First-principles data

At the r2SCAN meta-GGA level, InGeTe₃ (space group P2₁/m, No. 11) shows a shortest distance between two atoms of 2.759 Å.

According to HSE06 hybrid DFT, Mg₄PdAg₂ (space group R-3m, No. 166) has a density of states within about 0.4 eV of the Fermi level of 0.287 states/eV per atom.

At the EAM (force field) level, MoFe₂Pt₃ (space group P4/mmm, No. 123) shows an elastic constant C44 of 73.13 GPa, a Poisson's ratio (Hill average) of 0.387, a longitudinal speed of sound in a polycrystal of 4.107 km/s, a transverse speed of sound in a polycrystal of 1.767 km/s and an elastic Debye temperature of 247.8 K.

At the DFT (PBEsol) level, Mg₃CdSeTe₃ (space group Amm2, No. 38) shows an energy of formation of -0.8 eV per atom.

According to HSE06 hybrid DFT, the RhCoZnAl (110) surface (space group F-43m, No. 216) (film 6.2 angstroms in thickness) has a largest spin moment on one atom of 1.865 μB.

According to r2SCAN meta-GGA, Sb at the Sn position (Sb_{Sn}) in ScZr₃Sn₂ (space group P-4m2, No. 115) (substituted fraction x = 1/8) has a substitution energy of -0.6 eV.

At the DFT (PBEsol) level, the (11-20) surface of Mg2HgZn2Se5 (space group R3m) (4.1 Å film) shows an ionization potential of 5.9 eV.

According to BEEF-vdW, the (100) surface of TaNbW6 (space group Imm2) (7.9 Å film) has a density of states within about 0.2 eV of the Fermi level of 0.948 states/eV per atom.

At the DD-r2SCANH level, AlGaTe5 (space group I-4) shows a calculated band gap of 1.9 eV.

At the r2SCAN-L level, CoPd8 (space group I4/mmm) shows a density of states within about 0.4 eV of the Fermi level of 1.165 states/eV per atom, a spin polarisation near the Fermi level of -29.16 % and a largest spin moment on one atom of 2.184 μB.

At the PBEsol+D3 level, a neutral Al vacancy defect (v_{Al}) (next to 8 Al and 4 Cu) in CuAl₇ (space group P1, No. 1) (supercell of 32 atoms, under aluminum-rich conditions) (remark: doubtful: it includes the strain energy of another functional's geometry) shows a defect formation energy of 0.8 eV.

At the HSE06 hybrid DFT level, the CuFeSb (100) surface (space group P4/nmm, No. 129) (film 7.7 angstroms in thickness) (remark: doubtful: it includes the strain energy of another functional's geometry) shows a surface energy of 1.0 J/m².